Calculated properties

Q: What does r2SCAN meta-GGA give for BeZnSe2 in I-42d (temperature: 300, carriers: holes, doping: 19)?
A: The effective polar-mode energy Epo is 37 meV and the P-wave modulus M as provided to AMSET is 127 GPa.